First-principles data

formula, system, method, ionisation energy [eV], experiment
(10-10)-oriented cinnabar HgTe surface, 5.5 Å film, HSE06@PBE, 4.76, HgTe (F-43m): ionisation energy 5.5 eV (photoelectric threshold)